Simulation summary

Task: estimate the ωB97M-V//r²SCAN+rVV10 result for adsorbed Cl2 on a fluorinated monoclinic HfO2 (-111) surface carrying 18.3 F atoms per nm² (associative (non-dissociative) adsorption at 0.76 nm⁻²) (remark: not checked against measurements; the surface is metastable, as it has a lower form).
Answer: adsorption energy (negative if bound) -0.37 eV